Computed values

Calculations on C2TaZr [P-3m1, no. 164] with PBEsol yield a c33 of 526.1 GPa, a c44 of 233.0 GPa, a ν (Hill average) of 0.210, a v_L (polycrystal) of 7.336 km/s, an isotropic aggregate V_S of 4.447 km/s and a θ_D from elastic constants of 643.1 K.
With PBEsol, we obtain for Li3SSbSe3 [R3m, no. 160] a c33 of 12.72 GPa, a c44 of 7.33 GPa, a ν (Hill average) of 0.256, a v_L (polycrystal) of 2.269 km/s, an isotropic aggregate V_S of 1.300 km/s and a θ_D from elastic constants of 137.8 K.